Simulation summary

Q: What does CHGNet 0.3.0 (machine-learned potential) give for B1 sodium bromide (-2.4% biaxial strain in the (001) plane)?
A: The energy relative to the unstrained cell is 3.885 meV/atom and the mean in-plane stress, positive in tension is -1.013 GPa.

Task: estimate the PBE+D3(BJ) result for CdI2-type hafnium disulfide (+3% biaxial strain in the (0001) plane, other dimensions held).
Answer: energy relative to the unstrained cell 19.29 meV/atom and mean in-plane stress, positive in tension 4.630 GPa

Task: estimate the DFT-r2SCAN result for Cd4 Hg2 S1 Se5 (P3m1, no. 156) (+0.5% uniaxial strain along [0001]).
Answer: energy relative to the unstrained cell 0.111 meV/atom and uniaxial stress, positive in tension 0.296 GPa

Task: estimate the PET-OMat-S (machine-learned potential) result for Co2NiSi6 (I4/mmm) (+2% biaxial strain in the (100) plane).
Answer: energy relative to the unstrained cell 6.933 meV/atom and mean in-plane stress, positive in tension 4.116 GPa

Q: What does CHGNet 0.3.0 (machine-learned potential) give for ordered Sc0.6Al0.4N (I4/mmm, no. 139) (+3.38% shear strain between [110] and [001])?
A: The energy relative to the unstrained cell is 2.390 meV/atom and the shear stress is 2.923 GPa.

Task: estimate the DFT-PBE result for Ge4 Pb1 Si2 Sn1 (I-4, no. 82) (+1% biaxial strain in the (001) plane).
Answer: energy relative to the unstrained cell 1.429 meV/atom and mean in-plane stress, positive in tension 0.932 GPa

Q: What does MACE-MPA-0 (machine-learned potential) give for L12 Ni3Fe (+2% biaxial strain in the (001) plane, other dimensions held)?
A: The energy relative to the unstrained cell is 12.11 meV/atom and the mean in-plane stress, positive in tension is 8.226 GPa.

Q: What does DFT-PBEsol give for a sheet of WTe2 (+1.6% biaxial strain in its plane)?
A: The energy relative to the unstrained cell is 5.890 meV/atom and the mean in-plane stress, positive in tension is 1.677 N/m.

Q: What does SevenNet-l3i5+D3(BJ) (machine-learned potential) give for Ga2SeS (P63mc) (+2% uniaxial strain along [1-100])?
A: The energy relative to the unstrained cell is 2.048 meV/atom and the uniaxial stress, positive in tension is 1.419 GPa.

Task: estimate the DFT-PBE result for GeSb2Te4 (R-3m) (+1.5% biaxial strain in the (10-10) plane).
Answer: energy relative to the unstrained cell 2.831 meV/atom and mean in-plane stress, positive in tension 1.018 GPa

Task: estimate the DFT-PBE result for Ba2 O9 Sr1 Ti3 (Pm, no. 6) (+0.8% biaxial strain in the (001) plane).
Answer: energy relative to the unstrained cell 0.659 meV/atom and mean in-plane stress, positive in tension 1.088 GPa

Task: estimate the rigid-ion Morse (force field) result for Ba2 O6 Ti1 Zr1 (P4/mmm, no. 123) (-3% uniaxial strain along [110], other dimensions held).
Answer: energy relative to the unstrained cell 12.15 meV/atom and uniaxial stress, positive in tension -10.01 GPa

Q: What does DFT-PBEsol give for Ag1 O1 Rb1 (I4/mmm, no. 139) (-1% biaxial strain in the (100) plane)?
A: The energy relative to the unstrained cell is 0.894 meV/atom and the mean in-plane stress, positive in tension is -0.537 GPa.

Task: estimate the DFT-PBEsol result for As1 Br1 Ni2 (P-4m2, no. 115) (+3.6% uniaxial strain along [100], other dimensions held).
Answer: energy relative to the unstrained cell 7.347 meV/atom and uniaxial stress, positive in tension 3.561 GPa

Task: estimate the PET-OMat-S (machine-learned potential) result for Pb6 S5 Se1 (C2/m, no. 12) (+0.75% biaxial strain in the (010) plane).
Answer: energy relative to the unstrained cell 0.851 meV/atom and mean in-plane stress, positive in tension 0.649 GPa

Task: estimate the DFT-PBEsol result for Cd3HgTe4 (Cm) (+2% biaxial strain in the (100) plane, other dimensions held) (remark: doubtful).
Answer: energy relative to the unstrained cell 7.237 meV/atom

Task: estimate the Tersoff (force field) result for ordered Ge0.875Si0.125 (P3m1, no. 156) (+1% biaxial strain in the (0001) plane).
Answer: energy relative to the unstrained cell 2.598 meV/atom and mean in-plane stress, positive in tension 1.827 GPa

Q: What does MACE-MPA-0 (machine-learned potential) give for zinc-blende mercury telluride (+4.5% shear strain between [110] and [001])?
A: The energy relative to the unstrained cell is 4.951 meV/atom and the shear stress is 0.960 GPa.

Q: What does MACE-MPA-0 (machine-learned potential) give for zinc-blende aluminum phosphide (F-43m, no. 216) (-0.8% biaxial strain in the (111) plane)?
A: The energy relative to the unstrained cell is 1.677 meV/atom and the mean in-plane stress, positive in tension is -1.636 GPa.

Task: estimate the GFN1-xTB (tight binding) result for indium nitride (InN) (+2.4% biaxial strain in the (0001) plane).
Answer: energy relative to the unstrained cell 8.064 meV/atom and mean in-plane stress, positive in tension 3.014 GPa

Q: What does MACE-MPA-0 (machine-learned potential) give for Hf2 N3 Nb1 (I4/mmm, no. 139) (-1.2% uniaxial strain along [001])?
A: The energy relative to the unstrained cell is 2.382 meV/atom and the uniaxial stress, positive in tension is -5.640 GPa.

Task: estimate the DFT-PBEsol result for tetragonal zirconia (+3.6% biaxial strain in the (001) plane, other dimensions held).
Answer: energy relative to the unstrained cell 48.82 meV/atom and mean in-plane stress, positive in tension 18.34 GPa

Q: What does rigid-ion Morse (force field) give for Ba1 Ca1 O6 Ti2 (Imm2, no. 44) (-1% biaxial strain in the (001) plane) (remark: doubtful)?
A: The energy relative to the unstrained cell is 2.749 meV/atom and the mean in-plane stress, positive in tension is -3.676 GPa.

Task: estimate the SevenNet-l3i5 (machine-learned potential) result for chalcopyrite copper indium telluride (+1.5% biaxial strain in the (100) plane, other dimensions held).
Answer: energy relative to the unstrained cell 3.926 meV/atom and mean in-plane stress, positive in tension 1.302 GPa

Q: What does DFT (LDA) give for ordered Ga0.5Al0.5P (R3m, no. 160) (-3.6% biaxial strain in the (0001) plane)?
A: The energy relative to the unstrained cell is 34.56 meV/atom and the mean in-plane stress, positive in tension is -8.125 GPa.

Task: estimate the PBE+D3(BJ) result for GaAlN2 (P3m1) (+4.5% biaxial strain in the (0001) plane) (remark: doubtful: it includes the strain energy of another functional's geometry).
Answer: energy relative to the unstrained cell 49.94 meV/atom

Q: What does PET-OMat-S (machine-learned potential) give for HfSnO4 (Cmmm) (-1% biaxial strain in the (001) plane)?
A: The energy relative to the unstrained cell is 2.596 meV/atom and the mean in-plane stress, positive in tension is -3.295 GPa.

Q: What does rigid-ion Morse (force field) give for Al4 Mg1 O8 Zn1 (F-43m, no. 216) (+1.5% biaxial strain in the (111) plane, other dimensions held)?
A: The energy relative to the unstrained cell is 6.584 meV/atom and the mean in-plane stress, positive in tension is 7.262 GPa.

Q: What does SevenNet-l3i5 (machine-learned potential) give for Y2GeSiO7 (Cm) (+1% biaxial strain in the (010) plane)?
A: The energy relative to the unstrained cell is 1.758 meV/atom and the mean in-plane stress, positive in tension is 2.019 GPa.

Task: estimate the GFN1-xTB (tight binding) result for C1 Hf1 N4 Ti4 (R3m, no. 160) (+2% uniaxial strain along [11-20]).
Answer: energy relative to the unstrained cell 3.427 meV/atom and uniaxial stress, positive in tension 5.227 GPa

Task: estimate the DFT-r2SCAN result for Cu2Ti3TeP6O24 (R3) (+3% biaxial strain in the (0001) plane).
Answer: energy relative to the unstrained cell 14.13 meV/atom and mean in-plane stress, positive in tension 5.961 GPa

Task: estimate the GFN1-xTB (tight binding) result for 4H-silicon carbide (-2% uniaxial strain along [11-20]).
Answer: energy relative to the unstrained cell 5.082 meV/atom and uniaxial stress, positive in tension -7.241 GPa